Computed values

Compound & Space group & System & Method & Result & experimental value \\
\hline
NbMoS$_{3}$Se & P3m1 & +0.75% [11$\bar{2}$0] uniaxial strain & rVV10 & lowest zone-centre optic mode frequency (negative when imaginary) 23.14 cm^-1 & - \\
brookite TiO2 & Pbca & -1.6% uniaxial strain along [001] & r2SCAN & lowest zone-centre optic mode frequency (negative when imaginary) 122.8 cm^-1; relative permittivity ε$_{r}$ (electronic contribution, averaged over directions) 6.399; mean long-wavelength refractive index 2.530 & unstrained TiO2 (brookite, Pbca): refractive index = 2.7; unstrained TiO2 (rutile, P42/mnm): electronic permittivity = 7.37 (weighted mean over directions) \\
GaBP2 & P3m1 & - & PBEsol & lowest zone-centre optic mode frequency (negative when imaginary) 114.5 cm^-1 & - \\
Ag2PbSiTe4 & I-42m & on the lattice of Ag2CdSiTe4 & r2SCAN & lowest zone-centre optic mode frequency (negative when imaginary) -32.24 cm^-1 & - \\
La$_{6}$LuScO$_{2}$ & Fm$\bar{3}$m & -1% isotropic strain within the (001) plane & r2SCAN & lowest zone-centre optic mode frequency (negative when imaginary) 41.42 cm^-1 & - \\
L12 TiPd$_{3}$ & - & +3% [111] uniaxial strain & CHGNet 0.3.0 (machine-learned potential) & lowest zone-centre optic mode frequency (negative when imaginary) 42.20 cm^-1 & - \\
BaSiN$_{2}$ & I$\bar{4}$2d & +1.6% isotropic strain within the (110) plane & PBEsol & lowest zone-centre optic mode frequency (negative when imaginary) 60.95 cm^-1; relative permittivity ε$_{r}$ (electronic contribution, averaged over directions) 6.200; mean long-wavelength refractive index 2.490 & - \\
Hf$_{2}$ZrSSe$_{5}$ & Cm & -2% isotropic strain within the (001) plane & MACE-MPA-0+D3(BJ) (machine-learned potential) & lowest zone-centre optic mode frequency (negative when imaginary) 53.49 cm^-1 & - \\
elemental silicon & Ia$\bar{3}$ & - & WC & lowest zone-centre optic mode frequency (negative when imaginary) 149.9 cm^-1 & - \\
W$_{2}$RuCuAl$_{8}$ & P312 & - & MACE-MPA-0 (machine-learned potential) & lowest zone-centre optic mode frequency (negative when imaginary) 80.85 cm^-1 & - \\
TiRhZn & C2/c & - & HSE06 & lowest zone-centre optic mode frequency (negative when imaginary) 93.55 cm^-1 & - \\
Ga$_{3}$AlN$_{3}$As & Cm & - & PBEsol & lowest zone-centre optic mode frequency (negative when imaginary) 72.12 cm^-1 & - \\
LiScAuTl & F$\bar{4}$3m & - & PET-MAD-S 1.6 (machine-learned potential) & lowest zone-centre optic mode frequency (negative when imaginary) 103.3 cm^-1 & - \\
Ba$_{4}$SrTe$_{5}$ & R$\bar{3}$m & +1.2% [0001] uniaxial strain & PBEsol & lowest zone-centre optic mode frequency (negative when imaginary) 35.51 cm^-1 & - \\
HfTiGe$_{2}$O$_{8}$ & I$\bar{4}$ & at p = 4 GPa & r2SCAN & lowest zone-centre optic mode frequency (negative when imaginary) 153.1 cm^-1; relative permittivity ε$_{r}$ (electronic contribution, averaged over directions) 5.137; mean long-wavelength refractive index 2.267; n$_{e}$ − n$_{o}$ -0.085 & - \\
Ti2CuGe & P4/mmm & - & MACE-MPA-0 (machine-learned potential) & lowest zone-centre optic mode frequency (negative when imaginary) 110.1 cm^-1 & - \\
CsKTe & R$\bar{3}$m & - & PBEsol & lowest zone-centre optic mode frequency (negative when imaginary) 30.25 cm^-1; relative permittivity ε$_{r}$ (electronic contribution, averaged over directions) 3.634; mean long-wavelength refractive index 1.906; n$_{e}$ − n$_{o}$ -0.013 & - \\
bismuth selenide bromide & P2$_{1}$/m & - & LDA & lowest zone-centre optic mode frequency (negative when imaginary) 29.06 cm^-1 & - \\
LaRh2B2N & I4/mmm & - & PBEsol & lowest zone-centre optic mode frequency (negative when imaginary) 116.3 cm^-1 & - \\
YAgS$_{2}$ & P3m1 & - & PET-MAD-S 1.6+D3(BJ) (machine-learned potential) & lowest zone-centre optic mode frequency (negative when imaginary) 56.65 cm^-1 & - \\
Fr$_{4}$ZnSb$_{2}$ & R$\bar{3}$m & - & PBEsol+SOC & lowest zone-centre optic mode frequency (negative when imaginary) 18.90 cm^-1 & - \\
VRuNi2 & P4/mmm & - & SOGGA & lowest zone-centre optic mode frequency (negative when imaginary) 167.0 cm^-1 & - \\
Pd$_{3}$CuIn$_{2}$ & P4/mmm & - & HSE12s & lowest zone-centre optic mode frequency (negative when imaginary) 74.50 cm^-1 & - \\
MgCdHgZnS4 & Pm & - & HSE06 & lowest zone-centre optic mode frequency (negative when imaginary) 36.72 cm^-1 & - \\